Calculations on CaAs2S4 [#1] with r2SCAN+rVV10 yield a mh* at 5° from [101] of 0.77 m_e, an effective hole mass at 16 degrees from the direction perpendicular to the a–c plane of 2.3 m_e and a mh* at 16° from [10−1] of 4.0 m_e.